Computed values

Q: What does r2SCAN+rVV10 give for FE PbTiO₃ (tetragonal, P4mm, (001) orientation) between the O-terminated (110) faces of two IrO₂ electrodes shorted together (11 cation planes thick, ending in TiO2, rutile IrO2 strained to fit the film, abrupt single-domain model, at the interface that the polarization points away from) (remark: not checked against measurements; an electrode reconstructed; the film reconstructed here)?
A: The areal density of contacts from the film's Ti to the electrode's Ir is 10.6 per nm², the shortest length of contacts from the film's Ti to the electrode's Ir is 3.34 Å and the mean length of contacts from the film's Ti to the electrode's Ir is 3.46 Å.